[AM05] zinc-blende CdTe: computed smallest direct gap = 0.687 eV [experiment: band gap 1.56 eV (zincblende, 300 K)]
[DFT (PBEsol)] gamma-CuBr [F-43m]: longitudinal speed of sound in a polycrystal = 3.598 km/s, transverse speed of sound in a polycrystal = 1.501 km/s, elastic Debye temperature = 180.9 K [experiment: longitudinal speed of sound 3.33 km/s (single crystal, low temperature, resonant Brillouin scattering), Debye temperature 207 K (300 K)]